At the TASK level, an O vacancy near the interface of amorphous Al2O3 on amorphous SiO2 (0.5 Å into the amorphous SiO2 from interface 1) (remark: one site in one model; a metastable level in HSE06; the defect moves or rebonds away from this site; the same calculation in HSE06 missed its lab check) shows a thermodynamic charge-state transition energy (-1/-2) measured from the valence band top of amorphous Al2O3 of 4.02 eV.

At the HSE06 level, near-interface V_O, a-Al2O3 on bixbyite In2O3(001) (distance to interface 2 = 4.1 Å, in a-Al2O3, Al coordination number 3) (remark: one site in one model; one charge is only metastable; a nearby site is lower; a lower state of another sort isn't counted; not converged with the cell's size; a lower structure may be missing; this method missed its lab check) shows a thermodynamic charge-state transition energy (+2/0) measured from the valence band top of amorphous Al2O3 of 4.01 eV and a separation between the amorphous Al2O3 conduction-band edge and the +2/0 trap level, EC − Et of 1.43 eV.